Calculated properties

We ran PET-OMat-S (machine-learned potential) on tetragonal VW2Pd12 (I4/m) and found that its elastic stiffness c44 is 109.2 GPa, its maximum zone-centre vibrational frequency of the computational cell is 215.0 cm^-1, its energy of mixing ΔE_mix (reference states: VPd4 and WPd4, both in space group I4/m) is 2.062 meV per atom, its νH is 0.331, its polycrystalline longitudinal elastic wave velocity vl is 4.791 km s⁻¹ and its aggregate shear-wave velocity VS is 2.407 km s⁻¹. We ran DFT (r2SCAN) on a Rh-on-Si substitution (Rh_{Si}) in tetragonal Nb3Si2 (P4/mbm) (site fraction 1/12) and found that its energy of substitution is 0.61 eV.